| crystal | case | method | remark | result |
|---|---|---|---|---|
| OH-terminated amorphous SiO2 (4.1 OH nm⁻²) | reaction O-H* + HfCp(NMe2)3 → O-Hf(C5H5)(NMe2)2* + HNMe2 (HfCp(NMe2)3 = (cyclopentadienyl)tris(dimethylamido)hafnium) at a full inhibitor layer of (dimethylamino)dimethyl(octyl)silane (bound by SiMe2(nOct)(NMe2) + H* → SiC10H23* + C2H7N; 2.8 per nm²), surface cell area 1.45 nm² | r²SCAN+rVV10 | not checked against measurements; from a constrained structure, not a true saddle; one patch of a glass that a learned potential made; the slab has a lower form | saddle-point energy relative to the isolated reactants 3.66 eV; activation energy from the adsorbed state 4.73 eV; TS energy on the inhibited surface relative to that on the uninhibited surface, each at its best site 5.26 eV |
| amorphous HfO2 with 6.7 OH per nm² | reaction O-H* + HfCl4 → O-HfCl3* + HCl at a full inhibitor layer of 1-hexyne (bound by BuCCH + OH* → C6H9* + H2O; 5.0 per nm²), less one molecule per cell,, 1.19 nm² cell | rev-vdW-DF2//r²SCAN+rVV10 | not checked against measurements; from a constrained structure, not a true saddle; one patch of a glass that a learned potential made; the true top may be higher | saddle-point energy relative to the isolated reactants -0.01 eV; activation energy from the adsorbed state 0.50 eV; TS energy on the inhibited surface relative to that on the uninhibited surface, each at its best site 1.30 eV |
| clean (0001) surface of ruthenium | reaction [C4H7O2]* + Ru(tmm)(CO)3 → [C4H7O2]Ru(tmm)(CO)2* + CO (Ru(tmm)(CO)3 = tricarbonyl(trimethylenemethane)ruthenium) at a full inhibitor layer of butanoic acid (bound by nPrCOOH → C4H7O2* + ½ H2; 6.3 per nm²), surface cell area 1.57 nm² | rev-vdW-DF2//r²SCAN+rVV10 | not checked against measurements; from a constrained structure, not a true saddle | saddle-point energy relative to the isolated reactants 5.46 eV; activation energy from the adsorbed state 5.76 eV |
| clean (111) surface of copper | reaction [C6H5N]H* + HfCp(OMe)3 → [C6H5N]Hf(C5H5)(OMe)2* + MeOH (HfCp(OMe)3 = (cyclopentadienyl)trimethoxohafnium) at a full inhibitor layer of aniline (bound by aniline → C6H6N* + ½ H2; 5.4 per nm²), less one molecule per cell,, surface cell area 1.48 nm² | r²SCAN+rVV10 | not checked against measurements | saddle-point energy relative to the isolated reactants 2.02 eV; activation energy from the adsorbed state 2.65 eV; E(adsorbed products) − E(separated reactants) 1.76 eV; reaction energy between isolated reactants and isolated products 2.52 eV |